Within r2SCAN ΔSCF, the B_Si–Sb_Si center in diamond cubic Si [Fd-3m, No. 227] (charge 0, atom: B with 3 Si at 2.07 to 2.08 Å and 1 Sb at 2.31 Å, part of the defect) (remark: such values missed their lab check, which had only other elements; one k-point can split like atoms by about 0.3 eV) is found to have a B 1s binding energy minus that of boron substituting for silicon in charge state -1 of 0.70 eV, an initial-state contribution to the B 1s core-level shift relative to substitutional B on the Si site in charge state -1 of 0.73 eV and a final-state screening term in ΔEB(B 1s) relative to B_Si(q = -1) of -0.03 eV.
A B atom (in BCl; bonded to Cl, and to 2 O of the surface) of the adsorbed product of the step O-H* + O-BCl2* → (O)2BCl* + HCl (earlier: BCl3 binds at O-H and loses Cl as HCl) on amorphous SiO2 with 4.1 OH per nm² (coverage 0.69 per nm²) was studied in r2SCAN ΔSCF on r2SCAN+rVV10 geometries (remark: not checked against measurements; one small patch, and a learned potential made the glass; the surface is metastable, as it has a lower form; the product may have lower forms), where its B 1s binding energy shift relative to B bonded to 3 Cl in gas-phase BCl3 equals -0.83 eV, its B 1s initial-state shift vs. B bound to 3 Cl in BCl3(g) equals -0.77 eV and its final-state effect on the B 1s core-electron binding energy shift from B bonded to 3 Cl in gaseous BCl3 equals -0.06 eV.
A vacancy of B in h-BN [P63/mmc] (at the measured lattice, charge -3, atom: B with 3 N at 1.39 to 1.48 Å, 3.4 Å from the defect) was studied in PBEsol ΔSCF on r2SCAN geometries (remark: such values missed their lab check, which had only other elements), where its B 1s core-level binding energy shift from the defect-free crystal equals -2.80 eV.